First-principles data

monoclinic SnGeBi4Se8 (Cm), two-dimensional structure, 1-layer; r2SCAN+D3(BJ); cleavage energy: 0.3 J/m2
pyrite-type GeN2 (Pa-3), (110) surface, 8.3 Å film; DFT-PBEsol; work function: 5.0 eV
rhombohedral ZrNb3C3(11-20) surface (R3m), thickness t = 7.9 Å; r2SCAN+SOC; density of states within about 0.2 eV of the Fermi level: 0.641 states/eV per atom
rhombohedral GaGeSe (R-3m), neutral Ge interstitial, 24-atom supercell; vdW-DF3-opt1; calculated gap between filled and empty levels: 0.000 eV
orthorhombic Sc2Ni4Pt4ZnAu (Pmm2); hybrid DFT (HSE06); calculated band gap: 0.0 eV
Ti2Rh3, (001) film, about 8 Å thick, with Ir for the outermost Rh; DFT-PBEsol; density of states within about 0.2 eV of the Fermi level: 0.955 states/eV per atom
rhombohedral lithium niobite(11-20) surface (R3m), thickness t = 7.2 Å; hybrid DFT (HSE06); calculated band gap: 1.0 eV
LiHfRhPb (F-43m); EV93; onset of strong absorption (10 per μm): 1.714 eV; reflectance at 589 nm: 57.28 %; refractive index at 589 nm: 6.429; extinction coefficient at 589 nm: 2.237; refractive index at 193 nm: 0.956; extinction coefficient at 193 nm: 2.225